DFT results

| Compound | System | Method | Remark | Simultaneous adsorption energy of both reactant molecules (below zero when bound) [eV] | Relative energy of the separated products (separated reactants = 0) [eV] | Reaction energy before product desorption (relative to isolated reactants) [eV] | Energy to remove the two co-adsorbed product molecules to the gas phase [eV] |
|---|---|---|---|---|---|---|---|
| Si(111), with one H on each top Si atom | etch step (*Si)GeH2F + HF(g) + H2O(g) → *SiH + GeH2F2(g) + H2O(g) (HF breaking the last Ge-Si back bond, with H2O as the proton's relay), 1.15 nm² cell | HSE06-D3(BJ)//r2SCAN+rVV10 | not checked against measurements | -0.91 | 0.03 | -0.44 | 0.47 |